Compound & Symmetry & Theory & Result \\
\hline
ordered ZnTe$_{0.2}$Se$_{0.8}$ & I$\bar{4}$m2, No. 119 & r²SCAN & rms displacement of Zn along c at 298 K 0.114 Å; rms vibrational amplitude of zinc in a direction perpendicular to c at 298 K 0.113 Å; rms displacement of Te along c at 298 K 0.097 Å; rms vibrational amplitude of tellurium in a direction perpendicular to c at 298 K 0.099 Å; rms displacement of Se along c at 298 K 0.097 Å; rms vibrational amplitude of selenium in a direction perpendicular to c at 298 K 0.095 Å \\
clinopyroxene CaZnGe$_{2}$O$_{6}$ & C2/c, No. 15 & r²SCAN & RMS atomic displacement (Ca, a axis, 298 K) 0.094 Å; r.m.s. amplitude of vibration of calcium parallel to the b axis at 298 K 0.081 Å; rms displacement of Ca along c at 298 K 0.084 Å; RMS atomic displacement (Zn, a axis, 298 K) 0.084 Å; r.m.s. amplitude of vibration of zinc parallel to the b axis at 298 K 0.085 Å; rms displacement of Zn along c at 298 K 0.076 Å \\